r²SCAN+U+rVV10 run on MnSn3Br6Cl2 in C2/m finished: energy above the hull (EAH) = 77 meV/atom, ρ = 4.25 g/cm3, ΔE_f with SOC = -0.946 eV atom⁻¹
r²SCAN+rVV10 run on SrCuTaS4 in P21/m finished: energy above the hull (EAH) = 105 meV/atom, E_coh = 5.08 eV atom⁻¹, ρ = 4.48 g/cm3, ΔE_f with SOC = -1.259 eV atom⁻¹